Calculations on VWRu4CuGe in P4/mmm, tetragonal with DFT-r2SCAN yield a calculated electronic band gap of 0.00 eV. With r2SCANh, we obtain for PtSbP in P213, cubic a calculated electronic band gap of 0.87 eV.